| crystal | case | measured | functional | calculated band gap E_g [eV] |
|---|---|---|---|---|
| zinc blende CdS | (110) face, 16.5 Å thick film | bulk CdS (sphalerite, F-43m): band gap = 2.42 eV (298 K) | PBE+D3(BJ) | 1.4 |